formula, symmetry, method, result
AgAuO3, Cc, "at 0 K, r2SCAN+rVV10", largest clamped Pockels coefficient r 7.46 pm/V; largest clamped n³r 211.6 pm/V; clamped n³r over the permittivity along the field in the best direction 20.28 pm/V
SrB2Se2S2, "Cc, no. 9", "at 0 K, r2SCAN", largest clamped Pockels coefficient r 5.37 pm/V; clamped n³r in the best direction 59.3 pm/V; largest clamped n³r over the permittivity along the field 5.73 pm/V
Mo3O6(BO3)2, P31m, "at 0 K, r2SCAN", largest clamped Pockels coefficient r 9.98 pm/V; largest clamped n³r 82.2 pm/V; clamped n³r over the permittivity along the field in the best direction 8.97 pm/V
CsPb2S2F, "Cm, no. 8", "at 0 K, r2SCAN", largest clamped Pockels coefficient r 42.61 pm/V; clamped n³r in the best direction 1108.5 pm/V; largest clamped n³r over the permittivity along the field 21.26 pm/V